DFT results

Q: What does r2SCAN give for hexagonal Au2 Hf3 Pt1 Zn3 (P-62m, hexagonal)?
A: The Hf-5d N(EF) per eV per Hf atom is 1.09, the Pt-5d N(EF) per eV per Pt atom is 0.19, the Au-5d N(EF) per eV per Au atom is 0.093 and the Zn-3d N(EF) per eV per Zn atom is 0.012.

Task: estimate the r2SCAN result for orthorhombic Co1 Fe1 Pt2 (Cmmm, orthorhombic).
Answer: magnetic moment 1.5 μB/atom

Task: estimate the r2SCAN result for GdCoGa2 (Cmmm).
Answer: gadolinium electric field gradient (Vzz) 8.21 ×10²¹ V/m², η of the EFG at Gd 0.20, absolute value of eQV_zz/h at the gadolinium nucleus 252 MHz, max. NQR freq. (Gd) 127 MHz, cobalt electric field gradient (Vzz) -5.26 ×10²¹ V/m² and η of the EFG at Co 0.31

Q: What does r2SCAN give for trigonal CmCu2P2 (P-3m1, trigonal)?
A: The R at λ = 450 nm is 39 %, the R at λ = 550 nm is 39 %, the R at λ = 633 nm is 38 % and the R at λ = 650 nm is 38 %.

Q: What does r2SCAN give for rhombohedral Pd3 Sr1 (R-3m, rhombohedral)?
A: The real permittivity ε′ at 633 nm is -3.5 and the absorptive part ε2 of the complex permittivity for 633 nm light is 20.

Q: What does r2SCAN give for tetragonal Au1 Pd1 Zr1 (I4mm, tetragonal)?
A: The absolute value of eQV_zz/h at the palladium nucleus is 81.2 MHz and the max. NQR freq. (Pd) is 24.3 MHz.

Q: What does r2SCAN give for orthorhombic Cu4 Hf2 Si4 Y1 (Immm, orthorhombic)?
A: The plasma frequency is 3.26 eV, the square root of the mean-square Fermi velocity is 4.02 ×10⁵ m/s, the ρ0 × λ is 20.9 ×10⁻¹⁶ Ω m², the min. plasma freq. is 2.64 eV, the maximum plasma frequency is 3.67 eV and the ρ × λ (best axis) is 15.8 ×10⁻¹⁶ Ω m².

Task: estimate the r2SCAN result for rhombohedral Ag2 Au4 La1 Mg1 (R-3m, rhombohedral).
Answer: number of electrons in occupied 5d states per Au atom 9.7 and Au 5d-band center vs. EF (occupied states) -4.59 eV

Q: What does HSE06 give for Fr2NiVS4 (Fddd)?
A: The calculated minimum direct energy gap is 1.96 eV and the calculated band gap including spin-orbit coupling is 1.91 eV.

Q: What does r2SCAN give for triclinic In3 La2 Ru2 (P-1, triclinic)?
A: The number of electrons in occupied 5d states per La atom is 2.2, the La 5d-band center vs. EF (occupied states) is -2.45 eV, the number of electrons in occupied 4f states per La atom is 0.3, the La 4f-band center vs. EF (occupied states) is -1.62 eV, the number of electrons in occupied 4d states per Ru atom is 7.4 and the Ru 4d-band center vs. EF (occupied states) is -1.97 eV.

Q: What does r2SCAN+rVV10 give for rhombohedral Br2 La2 Pt1 (R-3m, rhombohedral)?
A: The nearest-neighbour bond length d(La–Pt) is 2.96 Å and the nearest-neighbour bond length d(La–Br) is 3.12 Å.

Task: estimate the r2SCAN+rVV10 shifted to the HSE06 gap result for orthorhombic AlOCl (aluminum oxychloride) (Pmmn, orthorhombic).
Answer: energy at which direct absorption first reaches 1 per micrometre 7.65 eV, calculated onset energy in excess of the band gap Eg 0.23 eV, energy at which direct absorption first reaches 10 per micrometre 8.31 eV, direct optical absorption coefficient α at λ = 589 nm 0.00 per μm and ideal solar cell efficiency η (thickness L = 0.5 μm, direct absorption) 0.0 %

Task: estimate the r2SCAN + spin-orbit coupling result for orthorhombic Ba2 O1 Te1 (Cmcm, orthorhombic).
Answer: valence-band spin splitting 0.00 meV, valence-band linear Rashba/Dresselhaus spin-splitting coefficient 0.00 eV Å, conduction band spin-splitting energy 0.00 meV and spin-splitting strength α in the conduction band 0.00 eV Å

Task: estimate the r2SCAN result for tetragonal Ga10 Pd1 Sr2 (I4/mmm, tetragonal).
Answer: number of electrons in occupied 4d states per Pd atom 9.2, Pd 4d-band center vs. EF (occupied states) -3.86 eV, number of electrons in occupied 4s states per Ga atom 1.1, Ga 4s-band center vs. EF (occupied states) -6.62 eV, number of electrons in occupied 4p states per Ga atom 2.2 and Ga 4p-band center vs. EF (occupied states) -3.42 eV

Task: estimate the r2SCAN+rVV10 result for monoclinic Ba3 In2 Se6 (C2/c, monoclinic).
Answer: b-axis electron effective mass 0.21 m₀, electron effective mass at 13° from [101] 0.28 m₀ and electron effective mass at 15° from [10−1] 0.36 m₀

Task: estimate the r2SCAN+rVV10 result for monoclinic Cl2 Cu2 I1 K1 (P2_1/m, monoclinic).
Answer: potassium electric field gradient (Vzz) 0.82 ×10²¹ V/m², η of the EFG at K 0.59, absolute value of eQV_zz/h at the potassium nucleus 1.19 MHz, max. NQR freq. (K) 0.629 MHz, copper electric field gradient (Vzz) 2.49 ×10²¹ V/m² and η of the EFG at Cu 0.51